anatase titanium dioxide (space group I41/amd), Pt interstitial by DFT (r2SCAN) → Q_Bader(Pt), q = +5 1.68 e, Q_Bader(Pt), q = +4 1.53 e, Q_Bader(Pt), q = +2 0.81 e